First-principles data

crystal  system  method  remark  shortest bond from adsorbate I to surface In [Å]  shortest bond from adsorbate Si to surface O [Å]  largest change in I-Si bond length on adsorption [Å]  largest change in Si-H bond length on adsorption [Å]
SiH2I2 adsorbed on hydroxylated bixbyite In2O3(111), with 3.4 bridging OH per nm²  coverage 0.56 per nm², intact  r2SCAN+rVV10  at best metastable, as a reacted form is lower in r2SCAN+rVV10  3.02  1.76  0.244  0.008